First-principles data

SevenNet-0 (machine-learned potential) predicts that TiMoInC in P63mc has a bulk modulus of 157 GPa.
PET-OMat-S (machine-learned potential) gives CrTiSiC3 in P3m1 a bulk modulus of 167 GPa.
r2SCAN gives ZrMnNi6 in P4/mmm a bulk modulus of 180 GPa.
PET-OMat-S (machine-learned potential) gives CsGeS3 in P-1 a bulk modulus of 17 GPa.
PET-OMat-S (machine-learned potential) predicts that DyCoAl2 in Cmcm has a bulk modulus of 88 GPa.
r2SCAN predicts that Nb2NiAs in P21/m has a bulk modulus of 206 GPa.
SevenNet-l3i5 (machine-learned potential) gives Ca4Nb2O9 in P63/m a bulk modulus of 97 GPa.
PBEsol predicts that RuH3 in Pm-3m has a bulk modulus of 246 GPa.
PET-OMat-S (machine-learned potential) predicts that Pd6NiBi in P4/mmm has a bulk modulus of 140 GPa.
SevenNet-l3i5+D3(BJ) (machine-learned potential) predicts that LuInCl2Br4 in C2 has a bulk modulus of 13 GPa.
PET-OMAD-S (machine-learned potential) gives CaIn2GeCl6 in R3 a bulk modulus of 23 GPa.
MACE-MPA-0 (machine-learned potential) predicts that ZrNb3O6 in R-3 has a bulk modulus of 125 GPa.
HSE06 gives BaSrPb in P4/nmm a bulk modulus of 22 GPa.
PET-OMAD-S (machine-learned potential) gives ordered SnZnSe0.5Te1.5 in Cmmm a bulk modulus of 53 GPa.
r2SCAN gives GaB3N3As in P3m1 a bulk modulus of 219 GPa.
PBEsol gives ordered HgS0.25Se0.5Te0.25 in P4mm a bulk modulus of 63 GPa.